Computed values

tetragonal BaTiO3, palladium-for-titanium substitution (Pd_Ti) by DD-RSH-CAM (remark: the perfect host is probably unstable at 0 K; less sure for a partly filled d or f shell) → transition level ε(0/-2) measured from the VBM 1.74 eV, transition level ε(0/-2) measured down from the CBM 2.58 eV
monoclinic HfO2, carbon-for-oxygen substitution complexed with a silicon-for-hafnium substitution (C_O–Si_Hf), on the O site with 4 Hf neighbours at a mean 2.20 Å, net spin 1 μB at charge +1 and 0 μB at charge 0 by hybrid DFT (HSE06) (remark: it has rearranged away from the named sites; one charge is never the lowest (negative U)) → transition level ε(+1/0) measured from the VBM 3.57 eV, transition level ε(+1/0) measured down from the CBM 2.15 eV